Computed values

Q: What does HSE06 on r2SCAN geometries give for an O atom (bonded to 1 In, 1 Ga and 1 Zn; 3.10 Å from the defect) at an O vacancy (charge +2; the missing O was bonded to 2 In, 1 Ga and 1 Zn; nearest metals Zn at 2.0 Å, In at 2.4 Å, Ga at 2.6 Å, In at 2.8 Å and Zn at 3.2 Å) in amorphous phase of InGaZnO4 (3 K/ps quench) (remark: such values missed their lab check; a learned potential made the glass)?
A: The C_Q(¹⁷O) is 5.50 MHz.